Calculations on Rb2TiBr6 (space group I4/m) with DFT-PBEsol (remark: without LO-TO splitting) yield a highest-frequency Γ mode without LO–TO splitting of 248 cm⁻¹.